VIn3O4 (Imm2)
functional: DFT-PBEsol
remark: without LO-TO splitting
ω_max(Γ): 798 cm⁻¹

LuOH (F-43m)
functional: DFT-PBEsol
remark: without LO-TO splitting
ω_max(Γ): 1107 cm⁻¹

Li4SnS4 (I-42m)
functional: DFT-r2SCAN
remark: without LO-TO splitting
ω_max(Γ): 407 cm⁻¹

HgPb3S4 (P4/mmm)
functional: PET-OMAD-S (machine-learned potential)
remark: without LO-TO splitting
ω_max(Γ): 251 cm⁻¹

CuNiAgIn (Pmm2)
functional: SevenNet-0 (machine-learned potential)
remark: without LO-TO splitting
ω_max(Γ): 202 cm⁻¹

Zr2WHfSi4 (Pmm2)
functional: DFT-PBEsol
remark: without LO-TO splitting
ω_max(Γ): 387 cm⁻¹

C12H8N2Se4 (P-1)
functional: rVV10
remark: without LO-TO splitting
ω_max(Γ): 3115 cm⁻¹

VTi5C2 (Pm)
functional: PET-OMat-S (machine-learned potential)
remark: without LO-TO splitting
ω_max(Γ): 681 cm⁻¹